r2SCAN ΔSCF on r2SCAN+rVV10 geometries predicts that a surface Zr atom (bonded to 6 O, and to Cl of the adsorbate; 1.3 Å below the adsorbate-free surface's top heavy atom; one of 4 alike) beside reacted SiCl4 (split into Cl3Si (on O and Zr) and Cl (on Zr)) on bare monoclinic ZrO2(-111) (coverage 0.75 per nm²) (remark: its lab check passed, but had no case like this; its calibration, in a metal, may not carry over; other products may be lower; less sure for a transition metal in a compound) has a BE(Zr 3d5/2) relative to E_vac of the surface prior to adsorption (single-line experimental calibration) of 186.80 eV.